Calculated properties

Formula; Symmetry; Case; Method; Remark; Result
acetic acid adsorbed on bare monoclinic ZrO2(-111); -; coverage 0.75 per nm², intact; r2SCAN+rVV10; at best metastable, as a reacted form is lower in r2SCAN+rVV10; "Bader net charge on the adsorbed molecule or its fragments -0.14 e; E_vac(after adsorption) − E_vac(before adsorption) -0.25 eV"
the gas-phase reaction Rh(Me-amd)(cod) → Rh(cod) + Me-amd; -; Me-amd: N,N'-dimethylacetamidinato, cod: 1,5-cyclooctadiene; r2SCAN-D4//PBE0-D3(BJ); not checked against measurements; BDE_298 369.6 kJ/mol
dissociative electron attachment to gas-phase MoSF3 yielding MoSF2⁻ + F; -; -; CCSD(T)//ωB97X-D3(BJ); "not checked against measurements; some of this molecule's thresholds have a large triples correction"; 0 K thermochemical threshold energy 2.49 eV
dimerized silicon (100)-(2×1) with one Si–H bond per dimer atom; -; reaction Si-H* + SiMe3(NHSiMe3) → Si-SiMe3* + SiMe3(NH2) (ligand exchange on a hydrogen-ended surface), 1.18 nm² cell; RPBE//r2SCAN+rVV10; not checked against measurements; "activation energy from the adsorbed state 2.05 eV; transition-state energy relative to the separated reactants 2.36 eV; backward activation energy from the adsorbed product complex 1.46 eV; largest energy rise from any state to any later state along the reaction coordinate, including product desorption 2.36 eV"
the gas-phase dissociation TaH2Cl3 → TaH2Cl2 + Cl; -; -; ωB97M-V//ωB97X-D3(BJ); not checked against measurements; ΔE_diss(0 K) 4.07 eV
Li interstitial in a-Ru50Ta50; -; relaxed from the largest voids, mean over sites; r2SCAN meta-GGA; a learned potential made the glass; "Bader charge of Li at rest 0.79 e; volume of the Bader basin of Li at its resting site 2.5 Å³; local moment on the Li atom at its resting site 0.0 μB; equilibrium distance between Li and the closest atom 2.32 Å"
D019 MoIr3; -; (11-20) top surface, current in that plane and perpendicular to [0001], single crystal with fully diffuse surfaces; r2SCAN + a Boltzmann size-effect model; "not checked against measurements; its bulk resistivity comes from a calculation that missed its lab check"; "295 K resistivity of a 5 nm-thick film 24.6 μΩ cm; 295 K resistivity of a 10 nm-thick film 19.9 μΩ cm; 295 K resistivity of a 20 nm-thick film 17.3 μΩ cm"
the reaction Ru(CH3C(O)CHC(CH2)O)* → Ru* + CH3C(O)CHC(CH2)O* on Ru(10-11); -; -; r2SCAN+rVV10//rev-vdW-DF2; this method puts whole depositions too far uphill; surface reaction energy ΔE, each adsorbate in its own cell -0.27 eV
crystalline LaF3; P-3c1; etch reaction LaF3(s) + 2 NMe3(g) → LaF3(NMe3)2(g); r2SCAN+rVV10; -; ΔE_rxn per atom removed (overall reaction) 2.49 eV
InGaZnO4; P2/m; interstitial N, with its cations ordered, net spin 0 μB at charge +3 and 1 μB at charge +2; DD-r2SCAN; "an unsure charge correction; such barriers missed their lab check, and real ones can be far lower"; "electron capture barrier from Marcus theory (initial charge state +3) 0.25 eV; classical activation energy for hole capture at charge +2, from the CC diagram 0.00 eV; Marcus hole-capture barrier, q = +2 0.01 eV"
the gas-phase dissociative ionization e⁻ + SiH2F → SiHF⁺ + H + 2 e⁻; -; -; PBE0-D3(BJ)//ωB97X-D3(BJ); not checked against measurements; 0 K thermochemical threshold energy 11.88 eV
a-SiO2 with a surface OH coverage of 4.1 per nm²; -; "reaction [C2H5O]* + MoOCl4 → Cl* + [C2H5O]MoOCl3 at a full inhibitor layer of ethanol (bound by EtOH + OH* → C2H5O* + H2O; 3.4 per nm²), less one molecule per cell,, 1.45 nm² cell"; r2SCAN+rVV10; "not checked against measurements; one patch of a glass that a learned potential made; the slab has a lower form"; "transition-state energy relative to the separated reactants 0.36 eV; activation barrier from the adsorbed state 1.36 eV; energy change of reaction from isolated reactants to adsorbed products -0.49 eV; reaction energy to the fully separated products, referenced to the separated reactants 0.07 eV"
α-Al2O3; R-3c; Si on Al's site next to interstitial H, in its lowest form at each charge; DD-r2SCAN; not checked against measurements; "V_rel (q = 0) 6.1 Å³; rate of change of formation energy with (001) in-plane biaxial tensile strain at charge 0 -311 meV/%; strain sensitivity of the defect formation energy under [100] uniaxial tensile stress, signed minimum over orientations (q = 0) -219 meV/%; rate of change of the formation energy with uniaxial-stress tensile strain along [100], q = 0, highest value over orientations -43 meV/%"
neutral Ar atom interacting with a neutral Cd atom in vacuum; -; lowest electronic state found, head-on collision, by centre-of-mass energy; scalar-relativistic ωB97M-V; not checked against measurements; "classical turning point at 1 eV 2.445 Å; classical turning point at 3 eV 2.076 Å; classical turning point at 10 eV 1.705 Å; classical turning point at 30 eV 1.395 Å; classical turning point at 100 eV 1.070 Å; classical turning point at 300 eV 0.817 Å"
amorphous In-Ga-Zn oxide (In:Ga:Zn = 4:2:3); -; In atom (bonded to 5 O at 2.07 to 2.23 Å), defect-free, quenched sample 1; HSE06 on r2SCAN geometries; "such values missed their lab check, which had only other elements; a learned potential made the glass"; nuclear quadrupole interaction constant C_Q(¹¹⁵In) 199 MHz
reaction SbCl3(PH3)(g) + e⁻ → SbCl3(g) + PH3⁺(g) + 2e⁻; -; -; ωB97M-V//ωB97X-D3(BJ); not checked against measurements; 0 K thermochemical threshold energy 9.99 eV
polar orthorhombic (Pca21) Hf0.5Zr0.5O2 with La on 12.5% of the cation sites and Ta on 12.5% of the cation sites; -; stress-free, one quasi-random Hf12Zr12La4Ta4O64 cell, single domain, axis 1 the long one and 3 along the polarization as counted from fluorite; r2SCAN+rVV10; "not checked against measurements; the polar phase is strongly distorted"; substrate-clamped piezoelectric response d33,f along c -11.05 pm/V
the second intermediate in the aqueous cleavage of the Si-O bond of Si(OPO(OH)2)(OSiH3)2-OSiH3 (a cluster model of SiO2) by H3PO4; -; "3 further explicit waters, etchant at 1 mol/L, associative path; at this point: adduct"; B3LYP-D4/C-PCM; -; r(Si–O_leaving) 1.651 Å
amorphous SiBCN (hydrogen content 8 at.%, cell composition Si28B24N54C8H10); -; reaction B-N + H2O → B-OH + H-N of one molecule with one B-N bond, at one 1.44 Å bond picked for a low product, with the attacked B bonded to 2 N and 1 C, and the leaving N to 1 H and 2 B at angles of 104° and 114° to the bond; rev-vdW-DF2 on r2SCAN+rVV10 geometries; "the same calculation in r2SCAN+rVV10 missed its lab check on reaction energies; the glass is a bond-switching model; this glass's gap and easiest reactions may be those of defects"; energy change on reaction, starting from the free gas and the gas-free glass (negative when favoured) -2.18 eV
SiGe (F-43m) at a substitutional B doping level of 8.7×10²⁰ cm⁻³ (Si-site dopant fraction x = 3.7%); -; ordered alloy, periodic array of neutral dopants, at the undoped r2SCAN lattice, no spin-orbit coupling; LAK on r2SCAN geometries; not checked against measurements; "band velocity renormalization v/v_undoped at the Fermi surface (corrected for Brillouin-zone folding) 1; spectral weight retained by the unfolded band at EF 99 %; proportion of the band's wavefunction weight on B sites at E = EF 2.1 %; host band weight on the substitution site before doping (at the Fermi surface) 1.5 %"
lone Hf atom on free-standing graphene with a triangular tetravacancy (central C and its three neighbours missing) singly H-terminated at its 6 rim sites; -; at the transition state for passing through; r2SCAN+rVV10; -; energy penalty for distorting the sheet 1.65 eV
hydrogen-covered Si(001)-(2×1) surface, apart from the reaction site, with one gallium atom directly underneath that site; -; reaction SiH2Cl2(g) → SiH2Cl* + Cl* (dissociative adsorption) at the two atoms of one dimer (bare Si and bare Si), 2.36 nm² cell; rev-vdW-DF2//r2SCAN+rVV10; r2SCAN+rVV10 missed its lab check on barriers; "activation energy from the adsorbed state 0.38 eV; transition-state energy relative to the separated reactants -0.01 eV; reverse barrier 1.66 eV; energetic span δE, max(Ej − Ei) with state j after state i 0.38 eV"
SiC; F-43m; B on C's site at the extrinsic stacking fault on (111), charge -1; PBEsol on r2SCAN geometries; not checked against measurements; "dopant segregation energy at the site closest to the fault plane, taken from the side of the polar fault with the lower dopant energy, negative values meaning segregation is favored 0.080 eV; minimum segregation energy over sites near the planar fault, for the side of the polar fault on which the defect has the lower energy, negative if bound to the fault -0.037 eV"
interstitial N inside the layer in free-standing monolayer 2H-WS2; -; -; rev-vdW-DF2; "the same atoms are lower as another defect; such values missed their lab check"; "donor level (+1/0) above Ev 0.01 eV; donor level (+1/0) below Ec 1.86 eV; position of the +1/0 defect transition level relative to E_vac -5.92 eV; acceptor level (0/-1) above Ev 1.43 eV; acceptor level (0/-1) below Ec 0.43 eV; position of the 0/-1 defect transition level relative to E_vac -4.50 eV"